When trigonal CuBe3GaO5 (P3m1) is calculated with HSE, the calculated bandgap energy is 3.06 eV.
We ran r²SCAN on monoclinic Mg15Ti2O14NF4 (Pm) and found that its shear modulus G is 100 GPa and its modulus of elasticity is 240 GPa.
When monoclinic Zr3NbO3NS4 (P21) is calculated with r²SCAN, the net spin moment is 0.00 μB per atom.
We ran r²SCAN on Sc2Zr6Ir (R-3) and found that its mass per unit volume is 6.88 g cm⁻³, its atomization energy per atom is 5.70 eV per atom and its N(EF) is 1.312 per eV per atom.
We ran r²SCAN on Sc2SeS (R3m) and found that its K0 is 97 GPa.
When rhombohedral Sc4ZrAu5 (R-3m) is calculated with r²SCAN, the mean atomic volume is 19.5 Å3/atom.
We ran r2SCAN+rVV10 on Tm3S4 (I4/mmm) and found that its energy width ΔE of the transparent range above the lowest plasmon resonance is 0.96 eV, its photon-energy span of the hyperbolic band is 0.31 eV, its chroma in the L*a*b* color space is 14, its L* colour parameter is 42, its CIELAB a* is -5 and its b* is -13.
We ran HSE on LiBa4Ge2ON5 (P-1) and found that its calculated lowest direct bandgap is 3.06 eV.
When orthorhombic ordered SnSe0.5S0.5 (Pmc21) (temperature: 900, bands: hse06, carriers: holes, doping: 19) is calculated with perturbation theory (r2SCAN), the ε∞ (AMSET input) is 13.9.
We ran GGA-PBEsol on orthorhombic CrHf2Ge2TaN8 (P2221) and found that its shear modulus G is 127 GPa and its modulus of elasticity is 322 GPa.
We ran r2SCAN+rVV10 on orthorhombic K2NaAgAl4S8 (P212121) (temperature: 300) and found that its κL along the highest-κ direction at 300 K (r2SCAN, BTE) is 0.81 W m-1 K-1, its directionally averaged lattice thermal conductivity κl at 300 K for a monoisotopic composition (Peierls–Boltzmann equation, r2SCAN) is 0.71 W m-1 K-1, its four-phonon (4ph) share of scattering among the phonons responsible for heat transport at 300 K from the Peierls–Boltzmann equation in r2SCAN is 19.4 %, its r2SCAN BTE mean free path Λ50 at 50% thermal conductivity accumulation at 300 K is 3.6 nm, its BTE-calculated LTC along the a axis at 300 K using r2SCAN is 0.76 W m-1 K-1 and its phonon thermal conductivity along b at 300 K from r²SCAN Boltzmann transport calculations is 0.54 W m-1 K-1.
We ran r²SCAN on Pb2HfTiO6 (P21/c) and found that its formation energy is -2.63 eV per atom.